{"formula": "aqueous [Cu(C3H6NO2)(H2O)4]⁺", "case": "octahedral, doublet, ligand bound by 1 amine N and 1 carboxyl O; ligand, in any protonation state: L-alaninate", "xc": "ωB97M-V/SMD//B3LYP-D4 with no outer waters", "Wiberg bond order from Cu to the ligand's carboxyl O": 0.24, "Wiberg bond order from Cu to the ligand's amine N": 0.26, "lowest Wiberg bond order from Cu to water": 0.06, "highest Wiberg bond order from Cu to water": 0.15}